DFT-HSE06 predicts that the scandium cobalt gallium germanide Sc3CoGa3Ge2 in P-62m, No. 189 (uniaxial strain ∥ [1-100]: -0.75%) has a DOS near EF (about ±0.2 eV) of 0.205 states/eV per atom, an elastic strain energy of 0.524 meV/atom and a σ (uniaxial, tension positive) of -1.300 GPa.

SCAN gives the Au-Cu-Ga-Al compound AuCuGaAl in F-43m, No. 216 a mean atomic volume of 14.6 Å³/atom.

DFT-r2SCAN predicts that GeSi4C2 in R3m, No. 160 (under biaxial strain of +1.5% in the (0001) plane, other dimensions fixed) has a DOS near EF (about ±0.4 eV) of 0.145 states/eV per atom, an elastic strain energy of 4.760 meV/atom and a mean in-plane stress (negative in compression) of 3.434 GPa.

DFT-PBEsol predicts that the Pd-Cu-Ga compound Pd2CuGa in P4/mmm, No. 123 has a DOS near EF (about ±0.2 eV) of 0.184 states/eV per atom, an average vF of 6.254 10⁵ m/s, a G_Hill of 70.04 GPa, an E_Hill of 186.1 GPa, an elastic stiffness coefficient c11 of 259.5 GPa and an elastic stiffness coefficient c12 of 130.4 GPa.

SevenNet-l3i5 (machine-learned potential) predicts that Ti3MoSi4 in Pm (-1.5% biaxial strain in the (001) plane) has an elastic strain energy of 4.565 meV/atom and a mean in-plane stress (negative in compression) of -3.334 GPa.

DFT-PBEsol gives Li3PO4 in I-42m, No. 121 an elastic stiffness coefficient c33 of 109.6 GPa, an elastic stiffness coefficient c44 of 63.02 GPa, a Poisson's ratio from the Hill-averaged bulk and shear moduli of 0.261, a polycrystalline longitudinal sound velocity of 7.399 km/s, a vt (polycrystal) of 4.208 km/s and a Debye temperature from elastic constants of 654.8 K.

DFT-PBEsol predicts that the silver gallium oxide AgGaO2 in P3m1, No. 156 has a formation energy from the elements of -1.22 eV per atom.

SCAN+rVV10 gives the scandium bismuth sulfide ScBiS3 in R3c, No. 161 (-1% (0001) biaxial strain) a directional harmonic mean hole mass ⟨1/mh*⟩⁻¹ of 0.981 m₀.

HSE06+D3 predicts that BClBrI in P21/m, No. 11 (under biaxial strain of +1% in the (010) plane, other dimensions fixed) has a calculated smallest direct gap of 4.730 eV.

DFT-r2SCAN gives the iridium silicide Ir2Si in I4/mmm, No. 139 (lattice fixed to that of Pt2Si) a mean NN distance of 2.473 angstrom and an avg. NN distance at the Ir site (10 neighbors) of 2.702 angstrom.

DFT-PBEsol gives Ge2SiN4 in Fd-3m (-1.5% biaxial strain in the (001) plane) a static εr of 15.3.

WC gives the Mg-Nb-Au compound Mg3NbAu4 in P4/mmm, No. 123 (-1% (001) biaxial strain) (remark: doubtful: the k-mesh, or the interpolation on it, may be too coarse) a DOS near EF (about ±0.2 eV) of 0.422 states/eV per atom.

DFT-PBEsol predicts that BaScAgTe3 in Cmcm has a min. optical phonon freq. at Γ (imag. as negative) of 34.43 cm⁻¹.

DFT-r2SCAN gives the rubidium barium arsenide RbBaAs in P-62m, No. 189 a mean atomic volume of 37.4 Å³/atom.

MACE-MPA-0 (machine-learned potential) predicts that Hf8V in I4/mmm has a mean atomic volume of 21.6 Å³/atom.

DFT-HSE06 gives the W-Zn-Al compound WZnAl2 in Pmm2, No. 25 (remark: doubtful: it includes the strain energy of another functional's geometry) an energy relative to the I4/mmm phase of 136.2 meV/atom.